Formula, Case, Functional, Remark, "log10 of the equilibrium fractional coverage by the intact molecule at 250 °C, ignoring reactions"
OH-terminated amorphous SiO2 (4.1 OH nm⁻²), "TiCl4 adsorbed on a full inhibitor layer of acetic acid (bound by AcOH + OH* → C2H3O2* + H2O; 3.4 per nm²), 1.45 nm² slab cell, gas phase at 10 Pa", transition-state theory on HSE06-D3(BJ)//r²SCAN+rVV10, not checked against measurements; one patch of a glass that a learned potential made; the slab has a lower form; with estimated vibrations, -5.1